First-principles data

1. P42/nmc Zn3P2(100) on R-3 CaSnO3(10-14): r2SCAN+rVV10 with HSE06 band edges valence band offset ΔEv (positive if lower in the substrate) 3.33 eV, conduction band offset ΔEc (positive if lower in the substrate) -0.30 eV